First-principles data

HfZrO₄ [Pc], C_O–V_O, polar orthorhombic phase, Hf and Zr in alternate (001) planes, charge +1, spin 1/2, on the O site with 2 Hf and 2 Zr at a mean 2.19 Å and the O site with 2 Hf and 2 Zr at a mean 2.19 Å, about C1 symmetry, nucleus: Hf with 7 O at 2.03 to 2.26 Å, 4.45 Å from the atom with the most spin; PBEsol on HSE06 geometries (remark: this charge is never the stable one); net spin on the atom (in its Voronoi cell): 0.008 electrons
SiO₂/Si(001) system, at interface 1; r2SCAN (remark: one small model of the interface; the same calculation in HSE06 missed its lab check); valence band offset (VBM of Si less that of amorphous SiO2): 3.01 eV; conduction band offset (CBM of amorphous SiO2 less that of Si): 2.59 eV
aqueous cleavage of the Ti-N bond of Ti(OOH)(OH)2-NHTi(OH)3 (a cluster model of titanium nitride in peroxide) by H2O2 (keeping its O-O bond), 3 additional explicit waters, etchant concentration 1 mol L⁻¹, via initial coordination of the entering ligand to the metal, not the lowest route located; PBE0-D3(BJ)/SMD//B3LYP-D4 (remark: this method missed its lab check; the metal has fewer neighbors than in many solids, so may react far more easily than its film; the metal may hold too few waters; ωB97M-V's barriers on metals are below measured ones; forms with a further bridge, which can be much lower, were left out); Gibbs energy barrier at 25 °C (largest rise from the reactants or any minimum reached first): 51.1 kJ/mol
dried amorphous SiO2, with strained, exposed Si and 1.4 free OH per nm², C atom (in C9H17N2Zr; bonded to 3 H and N; one of 4 alike) of reacted ZrCp(NMe2)3 (split into C9H17N2Zr (on O) and C2H6N (on Si)), coverage 0.69 per nm²; r2SCAN ΔSCF on r2SCAN+rVV10 geometries (remark: not checked against measurements; one small patch, and a learned potential made the glass; the surface is metastable, as it has a lower form; other products may be lower); core-level C 1s binding-energy shift (relative to C bonded to 3 H and N in gaseous ZrCp(NMe2)3): 0.13 eV; initial-state part of the C 1s shift (relative to C bonded to 3 H and N in gaseous ZrCp(NMe2)3): 0.84 eV; final-state (screening) part of the C 1s shift (relative to C bonded to 3 H and N in gaseous ZrCp(NMe2)3): -0.71 eV
aqueous cleavage of the Si-H bond of Si(SiH3)3-H (a cluster model of silicon) by water (helped by F⁻), 3 additional explicit H₂O, etchant at 1 mol L⁻¹, alternative pathway (associative) rather than the lowest found; PBE0-D3(BJ)/SMD//B3LYP-D4 (remark: this method missed its lab check); Gibbs energy barrier at 25 °C (largest rise from the reactants or any minimum reached first): 148.0 kJ/mol
Si(100)-(2×1), with one H on each dimer atom, Si atom (in Cl3Si; bonded to 3 Cl, and to Si of the surface) of the adsorbed product of the step Si-H* + SiCl4 → Si-SiCl3* + HCl, coverage 0.85 per nm²; HSE06 ΔSCF on r2SCAN+rVV10 geometries (remark: its lab check passed, but had no case like this; the product may have lower forms); core-level Si 2p3/2 binding energy (from the vacuum level of the adsorbate-free surface, calibrated to one measured line): 107.09 eV; core-level Si 2p3/2 binding-energy shift (relative to the substrate's own line): 3.18 eV
S substituting for Mo at the (112)[1-10] symmetric tilt grain boundary in C11b MoSi2, 1.22 solute atoms per nm²; r2SCAN + Landauer transport (remark: this method missed its lab check on pure metals' clean boundaries; may not be converged; sensitive to the cell, as the crystal has few channels); specific resistance added to the clean boundary's: 6.3 fΩ m²; specific resistance: 21.2 fΩ m²; mean electron reflection probability: 73.3 %; Landauer conductance per area: 0.03466 ×10¹⁵ S/m²
e + SnBrI₃ → I + SnBrI₂+ + 2e (dissociative ionization, gas phase); ωB97M-V//ωB97X-D3(BJ) (remark: not checked against measurements); thermochemical threshold energy at 0 K: 10.11 eV
O absorbed interstitially just under the Si-terminated NbSi₂(101̄2) surface, oxygen overlayer of 4.9 atoms/nm² (5 per cell), most loosely bound atom at its most stable interstitial site within a depth of 2.15 Å, others left adsorbed; r2SCAN+rVV10 on rescaled rev-vdW-DF2 geometries (remark: the same calculation in rev-vdW-DF2 missed its lab check on pure metals); energy relative to O on the surface: 1.65 eV
a-Al₂O₃ (OH coverage 7.2 nm⁻²) after Ru(dmbd)(CO)₃(g) → Ru(dmbd)(CO)₂(ads) + CO(g), reaction Ru(dmbd)(CO)2* + H2 → Ru(dmbd)(CO)(H2)* + CO (with the co-reactant's H-H bond parted), 1.11 nm² slab cell, gas phase at 10 Pa; transition-state theory on ωB97M-V//r2SCAN+rVV10 (remark: not checked against measurements; one patch of a glass that a learned potential made; the slab has a lower form; with estimated vibrations); log10 of the net rate per site in s⁻¹, ignoring competing reactions (150 °C): -14.2; log10 of the net rate per site in s⁻¹, ignoring competing reactions (250 °C): -11.0; log10 of the net rate per site in s⁻¹, ignoring competing reactions (350 °C): -8.8; log10 of the net rate per site in s⁻¹, ignoring competing reactions (450 °C): -7.2
polar orthorhombic ZrO₂ (space group Pca2_1) with 6.25% of the cations replaced by Al and 6.25% by Ta, (001) film, 0% biaxial strain, Zr₂₈Al₂Ta₂O₆₄ SQS cell, single domain, axis 1 = long axis, axis 3 ∥ P (fluorite reference); r2SCAN (remark: not checked against measurements); elastic constant C11: 284 GPa; elastic constant C22: 372 GPa; elastic constant C33: 382 GPa; elastic constant C23: 127 GPa; elastic constant C13: 82 GPa; elastic constant C12: 104 GPa
the reaction SiHCl* → SiCl* + H* on Cu(111); r2SCAN+rVV10//rev-vdW-DF2 (remark: the same calculation in rev-vdW-DF2 missed its lab check); activation barrier from the adsorbed reactant: 0.12 eV